Simulation summary

| compound | case | theory | remark | result |
|---|---|---|---|---|
| three-step NiCl<sub>2</sub>/Al(N(CH<sub>3</sub>)<sub>2</sub>)3/H<sub>2</sub> thermal ALD process for NiAl on Al-terminated NiAl(100) | doses: 10 Pa for 2 s then 100 Pa for 10 s then 100 Pa for 10 s, with 5 s purges | a mean-field microkinetic model on r2SCAN+rVV10//rev-vdW-DF2 (worse than guessing on published processes) | this model missed its lab check; growth may be false or begin too cold, as the functionals may put it too far downhill; growth from the precursor alone may be false; saturation is unsure, as dense layers rebuild the surface; unlimited, CVD-like growth from an endless supply of gas, off the film's composition, with solid C favoured; the amount may depend on the film's assumed reach | net Al growth per cycle (400 °C) 290 atoms/nm²; net Ni growth per cycle (400 °C) 35 atoms/nm² |
| thermal ALD of Ni2Al3 on Al-terminated Ni2Al3(10-11) from Ni(dmap)2, then AlI3, then H2 | doses: 10 Pa for 2 s then 100 Pa for 10 s then 100 Pa for 10 s, with 5 s purges, dmap: 1-dimethylamino-2-propoxide | a mean-field microkinetic model on RPBE//rev-vdW-DF2 (worse than guessing on published processes) | this model missed its lab check; growth from the precursor alone may be false; the precursor already loosens a ligand as it lands; the model has no sink for the precursor's carbon, so any that stays limits growth; saturation is unsure, as dense layers rebuild the surface; unlimited, CVD-like growth from an endless supply of gas, off the film's composition, with solid C favoured | net Al growth per cycle (200 °C) 0.00 atoms/nm²; net Ni growth per cycle (200 °C) 0.55 atoms/nm²; net Al growth per cycle (300 °C) 0.00 atoms/nm²; net Ni growth per cycle (300 °C) 16 atoms/nm²; net Al growth per cycle (400 °C) 0.060 atoms/nm²; net Ni growth per cycle (400 °C) 1100 atoms/nm² |
| thermal ALD of ZrAl3 on Al-terminated D023-ZrAl3(110) from Zr(N(CH3)2)3Cp, then Al(CH3)3, then H2 | doses: 10 Pa for 2 s then 100 Pa for 10 s then 100 Pa for 10 s, with 5 s purges | a mean-field microkinetic model on r2SCAN+rVV10//rev-vdW-DF2 (worse than guessing on published processes) | this model missed its lab check; the model has no sink for the precursor's carbon, so any that stays limits growth; the cycles deposit an excess of the co-reactant's metal, with solid C favoured; the co-reactant alone keeps depositing its own metal | net Al growth per cycle (400 °C) 65 atoms/nm²; net Zr growth per cycle (400 °C) 0.00 atoms/nm² |
| thermal ALD of CuAl2 on Al/Cu-terminated θ-CuAl2(101) from [Cu(Me-amd)]2, then AlCl3, then H2 | doses: 10 Pa for 2 s then 100 Pa for 10 s then 100 Pa for 10 s, with 5 s purges, Me-amd: N,N'-dimethylacetamidinate | a mean-field microkinetic model on r2SCAN+rVV10//rev-vdW-DF2 (worse than guessing on published processes) | this model missed its lab check; growth from the precursor alone may be false; the precursor already loosens a ligand as it lands; the model has no sink for the precursor's carbon, so any that stays limits growth; saturation is unsure, as dense layers rebuild the surface; self-limited growth, off the film's composition, with solid C favoured | net Al growth per cycle (100 °C) 0.00 atoms/nm²; net Cu growth per cycle (100 °C) 1.1 atoms/nm² |
| thermal ALD of CuAl on Al/Cu-terminated η2-CuAl(001) (axes b < c < a) from [Cu(Me-amd)]2, then AlCl3, then H2 | doses: 10 Pa for 2 s then 100 Pa for 10 s then 100 Pa for 10 s, with 5 s purges, Me-amd: N,N'-dimethylacetamidinate | a mean-field microkinetic model on optB88-vdW//rev-vdW-DF2 (worse than guessing on published processes) | this model missed its lab check; growth from the precursor alone may be false; the precursor already loosens a ligand as it lands; the model has no sink for the precursor's carbon, so any that stays limits growth; saturation is unsure, as dense layers rebuild the surface; no growth of CuAl, with solid C favoured; that may be false, as this functional puts deposition too far uphill | net Al growth per cycle (100 °C) 0.00 atoms/nm²; net Cu growth per cycle (100 °C) 0.00 atoms/nm² |
| thermal-mode ALD of Al3Ta, step 1 Ta(CH3O)5, step 2 AlCl3, step 3 H2, on the Al-terminated Al3Ta(110) growth surface | doses: 10 Pa for 2 s then 100 Pa for 10 s then 100 Pa for 10 s, with 5 s purges | a mean-field microkinetic model on r2SCAN+rVV10//rev-vdW-DF2 (worse than guessing on published processes) | this model missed its lab check; the model has no sink for the precursor's carbon, so any that stays limits growth; saturation is unsure, as dense layers rebuild the surface; no growth of Al3Ta, with solid TaC favoured; that may be false, as this functional puts deposition too far uphill | net Al growth per cycle (200 °C) 0.00 atoms/nm²; net Ta growth per cycle (200 °C) 0.0088 atoms/nm² |